MgBeCd2Te4 (space group Cm), neutral Cd vacancy (site 2 of 2), 48-atom cell, from the pure elements; r2SCAN meta-GGA; E_form: 2.74 eV
Ca6SnO8 (space group Fm-3m), Fe atom occupying a Sn lattice site, 1 out of 4; r2SCAN meta-GGA; total spin magnetic moment of the cell: 2 Bohr magnetons; maximum site-projected spin moment: 1.905 Bohr magnetons
(110) Cs2MnCl6 surface (space group Fm-3m), slab thickness = 3.6 Å; WC; magnetization M: 0.33 μB/atom
Ag4Cu (space group C2/c); MEAM (force field); average volume per atom: 15.8 Å3/atom
MgRuIrSn (space group F-43m); PBEsol+DMFT; calculated bandgap: 0.00 eV
ordered In0.625Ga0.375As (space group Pmm2); Hartree-Fock; calculated largest energy gap near the Fermi level: 6.172 eV; calculated energy gap between occupied and unoccupied states: 6.172 eV
(100) ScTi2N2 surface (space group Immm), slab thickness = 9.3 Å; vdW-DF2; density of electronic states g(E) within roughly 0.2 eV on either side of the Fermi level: 0.790 states/eV per atom
Sc4Rh2AuCu (space group R-3m), Co atom occupying a Cu lattice site, 1 out of 4; DFT (PBEsol); ΔE_sub: -0.10 eV
(110) MgSc3Ir2 surface (space group P4/mmm), slab thickness = 4.4 Å; PET-MAD-S 1.6 (machine-learned potential); surface energy σ: 1.40 J m⁻²
(100) NbAuAl surface (space group I4mm), slab thickness = 8.9 Å; MS0; work function φ: 3.89 eV
(110) Ti3AlO surface (space group Cmcm), slab thickness = 8.7 Å; DFT (PBEsol); density of electronic states g(E) within roughly 0.2 eV on either side of the Fermi level: 0.993 states/eV per atom
RuPtAl2 (space group P4/mmm), neutral antisite Pt on the Al sublattice, 32-atom supercell, elemental reference states; r2SCAN meta-GGA; E_form: 2.66 eV
MgY2Ag5 (space group I4/mmm), neutral Ag monovacancy (next to 8 Ag, 2 Mg and 4 Y), 32-atom supercell, elemental reference states; HSE06 hybrid DFT (remark: doubtful: it includes the strain energy of another functional's geometry); E_form: 0.94 eV
(11-20) Sc3O surface (space group P6322), slab thickness = 13.9 Å; HSE06 hybrid DFT; density of electronic states g(E) within roughly 0.2 eV on either side of the Fermi level: 0.715 states/eV per atom
Ti3TaC2N2 (space group R-3m), vanadium atom occupying a Ta lattice site, 1 out of 4; HSE06 hybrid DFT; density of electronic states g(E) within roughly 0.4 eV on either side of the Fermi level: 0.304 states/eV per atom
SrRhPdP2 (space group I-4m2), Zn atom occupying a Pd lattice site, 1 out of 5; r2SCAN+SOC; density of electronic states g(E) within roughly 0.4 eV on either side of the Fermi level: 0.536 states/eV per atom
MoRu5 (space group P-6m2), W atom occupying a Mo lattice site, x_W = 25%; HSE06 hybrid DFT; density of electronic states g(E) within roughly 0.4 eV on either side of the Fermi level: 0.703 states/eV per atom
ZnCdV2O7 (space group C2); PET-OMAD-S (machine-learned potential); G_H: 23.71 GPa; E_Hill: 65.89 GPa; max. Γ phonon freq. (computed cell): 897.1 cm⁻¹; Poisson's ratio (Voigt–Reuss–Hill average): 0.389; longitudinal sound velocity v_l (polycrystalline): 5.347 km/s; v_t (polycrystal): 2.276 km/s
Ag5SnSe6 (space group C2/m), (010) surface, 17.3 Å film; DFT (PBEsol); density of electronic states g(E) within roughly 0.2 eV on either side of the Fermi level: 0.471 states/eV per atom
TaNb2N3 (space group P21/m), H atom occupying a N lattice site (next to 2 Nb and 4 Ta), 1 out of 12; DFT (PBEsol); density of electronic states g(E) within roughly 0.4 eV on either side of the Fermi level: 0.339 states/eV per atom
Sn6GeSi5 (space group Pm), Al atom occupying a Sn lattice site (site 3 of 6), 1 out of 12; SCAN (remark: doubtful: it includes the strain energy of another functional's geometry); ΔE_sub: 0.14 eV
(100) Hf2PdSi2 surface (space group Immm), slab thickness = 5.7 Å; r2SCAN meta-GGA; density of electronic states g(E) within roughly 0.2 eV on either side of the Fermi level: 0.589 states/eV per atom
(010) Cs2NaVO4 surface (space group P21/m), slab thickness = 12.3 Å; vdW-DF-cx (remark: doubtful: it includes the strain energy of another functional's geometry); surface energy σ: 0.50 J m⁻²
In2AuCoSb2 (space group R-3m), (11-20) surface, 8.9 Å film; DFT (PBEsol); density of electronic states g(E) within roughly 0.2 eV on either side of the Fermi level: 0.584 states/eV per atom
ordered In0.125Al0.875P0.125As0.875 (space group Cm), neutral As monovacancy (site 4 of 5), 32-atom simulation cell; r2SCAN meta-GGA (remark: doubtful: the moment doesn't fit the electron count, so bands are partly filled on this k-mesh); calculated energy gap between occupied and unoccupied states: 0.000 eV
Ca2Mg3Ga (space group R-3m); r2SCAN meta-GGA; lattice parameter a: 6.009 Å; lattice parameter c: 14.80 Å
(11-20) Y2LuScO6 surface (space group P-6m2), slab thickness = 7.2 Å; SCAN+rVV10; calculated E_g (direct): 3.213 eV
SrInN, thin film exposing the (100) face, around 10 Å in thickness, indices relative to the ordered structure's axes, outermost In exchanged for Ag; HSE06 hybrid DFT (remark: doubtful: the run may have ended in a false, metastable or unconverged electronic or spin state); density of electronic states g(E) within roughly 0.2 eV on either side of the Fermi level: 0.471 states/eV per atom
TiAl7 (space group Fm-3m), neutral antisite Al on the Ti sublattice, 32-atom simulation cell; PBEsol+DMFT; largest long-lived d-shell local moment in the paramagnetic state: 0.226 Bohr magnetons; largest instantaneous d-shell magnetic moment: 1.697 Bohr magnetons
TiVO3 (space group R-3), Cl substituting for O, 1 in 24; r2SCAN meta-GGA; total spin magnetic moment of the cell: 1 Bohr magnetons; maximum site-projected spin moment: 2.065 Bohr magnetons
(100) NpAu2Si2 surface (space group I4/mmm), slab thickness = 4.2 Å; DFT (PBEsol); mean nearest-neighbour (NN) spacing: 2.582 Å; z_max − z_min of the slab's atomic positions: 2.327 Å; min. internuclear distance: 2.493 Å
Y5Ag (space group P4/mmm), Zr atom occupying an Y lattice site (site 1 of 3), 1 out of 20; r2SCAN meta-GGA; density of electronic states g(E) within roughly 0.4 eV on either side of the Fermi level: 1.375 states/eV per atom